Calculated properties

Compound  Space group  Functional  Result
Tl2(OH)Br  P2_1/m, #11  r2SCAN+rVV10  ΔE_hull 18 meV/atom; cohesive energy 3.17 eV/atom; ρ_calc 7.57 g/cc; spin-orbit-corrected formation energy per atom -0.834 eV/atom
MgZnSn  P6_3mc, #186  r²SCAN  PDOS(E_F) of zinc 3d orbitals per eV per atom of Zn 0.009; PDOS(E_F) of tin 5s orbitals per eV per atom of Sn 0.040; PDOS(E_F) of tin 5p orbitals per eV per atom of Sn 0.26
HfGeSe4  Cmc21  r2SCAN+rVV10  theoretical volume deformation potential of the minimum direct band gap 2.92 eV; bulk modulus 27.5 GPa
Pb2HgNpO6  R3, #146  r²SCAN  total magnetic moment per atom 0.00 μB/atom
SrRh2Ga9  P6/mmm, #191  r²SCAN  hyperbolic bandwidth 0.00 eV; interband ε_2 averaged over 800–2500 nm 25
BiRuSe  P2_1/c, #14  r²SCAN  theoretical lowest direct energy gap with spin–orbit effects 0.49 eV
CaMgNiF6  P-31c  r2SCAN+U  mean Bader effective charge Q_B of Ca 1.72 e; mean Bader effective charge Q_B of Mg 1.79 e; mean Bader effective charge Q_B of Ni 1.48 e; mean Bader effective charge Q_B of F -0.83 e
SrRh2Sn2  I4/mmm, #139  r²SCAN  bulk elastic modulus 82 GPa
MnCu3Au4  Pmma  r²SCAN  V_zz(Mn) -1.24 ×10²¹ V/m²; manganese electric field gradient (EFG) asymmetry parameter 0.14; Mn NQCC (absolute value) 9.86 MHz; highest nuclear quadrupole resonance frequency of manganese 2.95 MHz
CaMgAu4  P6/mmm, #191  r²SCAN  density of states at the Fermi energy 0.32 per eV per atom
Y2PdPt3Ga4  P-4m2  r²SCAN  modulus of rigidity 24.0 GPa; Young's modulus of elasticity 68.0 GPa; Poisson's coefficient ν 0.42; ρ_calc 10.4 g/cc; bulk modulus 134 GPa; universal anisotropy index (5G_V/G_R + K_V/K_R − 6) 3.8
PdAu3In3Sn3  P3m1, #156  r²SCAN  DOS at E_F with SOC 0.34 per eV per atom